DFT results

amorphous SiO2 with 4.1 OH per nm², reaction O-H* + O-SiPh(OMe)2* → (O)2SiPh(OMe)* + MeOH (later ligand exchange; following O-H* + SiPh(OMe)3 → O-SiPh(OMe)2* + MeOH; the grafted Si is bonded to one O of the surface), 1.45 nm² cell
functional: r2SCAN+rVV10
remark: this method missed its lab check on barriers; a lower path may exist; may be largely strain; one patch of a glass that a learned potential made
activation barrier: 1.76 eV
reverse barrier (from the adsorbed products): 0.78 eV